| crystal | space group | functional | net magnetic moment [μB/atom] |
|---|---|---|---|
| PF3 | Pnma | HSEsol | 0.00 |